Simulation summary

With HSE06 on r2SCAN geometries, we obtain for a Ga atom (bonded to 4 O; 3.96 Å from the defect) at an O vacancy (charge +2; the missing O was bonded to 3 Ga; nearest metals Ga at 1.7 Å, Ga at 2.0 Å, Ga at 2.8 Å, Ga at 3.3 Å and Ga at 3.3 Å) in non-crystalline Ga₂O₃ (remark: such values missed their lab check; a learned potential made the glass; includes a lasting rearrangement of the glass; the sign means little, as η is near 1) a C_Q(⁷¹Ga) of 17.0 MHz.
Calculations on a Ga atom (bonded to 4 O; 3.88 Å from the defect) at an O vacancy (charge 0; the missing O was bonded to 1 Ga and 2 Zn; nearest metals Zn at 1.4 Å, Ga at 1.7 Å, Zn at 1.9 Å, Ga at 3.1 Å and Ga at 3.4 Å) in amorphous gallium-zinc oxide (1:1 Ga:Zn) with LAK on r2SCAN geometries (remark: such values missed their lab check; a learned potential made the glass) yield a C_Q(⁷¹Ga) of 13.9 MHz.